DFT results

We ran PET-OMat-S (machine-learned potential) on Ag3NbS2Te2 [C2, #5] and found that its formation energy is -0.3 eV per atom.